Computed values

According to r2SCAN+rVV10, ReSbO2F8 [P2_1/c] has an energy offset between the first and second valence bands of 0.00 eV.
According to r2SCAN, tribarium silicate (Ba3SiO5) [P-43m] has an energy offset between the first and second valence bands of 0.00 eV.
According to r2SCAN+rVV10, C20H24N2O6 [P-1] has an energy offset between the first and second valence bands of 0.34 eV.
According to r2SCAN+rVV10, Ac2ONI [I-4m2] has an energy offset between the first and second valence bands of 1.10 eV.
At the r2SCAN+rVV10 level, CuScTe2 [P3m1] shows an energy offset between the first and second valence bands of 0.00 eV.
According to r2SCAN, NaInHfF6 [P-31c] has an energy offset between the first and second valence bands of 0.05 eV.
At the r2SCAN+rVV10 level, Cs2KScAs2 [Ibam] shows an energy offset between the first and second valence bands of 0.34 eV.
At the r2SCAN+rVV10 level, caesium tetrabromozincate (Cs2ZnBr4) [P2_1/m] shows an energy offset between the first and second valence bands of 0.01 eV.
At the r2SCAN level, sodium lanthanum titanate (NaLaTi2O6) [R3] shows an energy offset between the first and second valence bands of 0.01 eV.
At the r2SCAN+rVV10 level, ordered Cs0.5K1.5O [Pn-3m] shows an energy offset between the first and second valence bands of 0.00 eV.
According to r2SCAN+rVV10, Ga2Se2S [I4_1md] has an energy offset between the first and second valence bands of 0.00 eV.
At the r2SCAN+rVV10 level, RbTlCu2Cl4 [I222] shows an energy offset between the first and second valence bands of 0.43 eV.
According to r2SCAN, Ce2SbON [I-4m2] has an energy offset between the first and second valence bands of 0.00 eV.
According to r2SCAN+rVV10, CaAl2Te4 [I422] has an energy offset between the first and second valence bands of 0.00 eV.
At the r2SCAN level, Ti2ON2 [P1] shows an energy offset between the first and second valence bands of 0.09 eV.
At the r2SCAN level, LaMgH5 [Cmcm] shows an energy offset between the first and second valence bands of 0.67 eV.